DFT results

Q: What does rev-vdW-DF2//r2SCAN+rVV10 give for the reaction Ru(PhEt)(Et-chd) → Ru(PhEt)* + Et-chd (with further changes of bonds; Ru(PhEt)(Et-chd) = (1-ethyl-1,4-cyclohexadiene)(ethylbenzene)ruthenium) on OH-terminated amorphous SiO2 (4.1 OH nm⁻²) (surface cell area 1.45 nm²) (remark: r2SCAN+rVV10 missed its lab check on barriers; a higher saddle may lie on the way; a lower path may exist; one patch of a glass that a learned potential made; other bonds change too; the products lie above the transition state; the slab has a lower form)?
A: The transition-state energy (relative to the separated reactants) is 0.41 eV.